First-principles data

Task: estimate the r2SCAN+rVV10 result for the reaction O-H* + ZrCp(NMe2)3 → O-Zr(C5H5)(NMe2)2* + HNMe2 (first ligand exchange) on hydroxylated bixbyite In2O3(111), with 3.4 bridging OH per nm² (1.78 nm² cell).
Answer: R(H-N) in the transition-state geometry, new bond 1.36 Å, R(Zr-O) in the transition-state geometry, new bond 2.10 Å, d(O–H) at the TS (bond cleaved) 1.16 Å, d(Zr–N) at the TS (bond cleaved) 2.28 Å and lower bound on the imaginary mode frequency at the first-order saddle point 551 cm^-1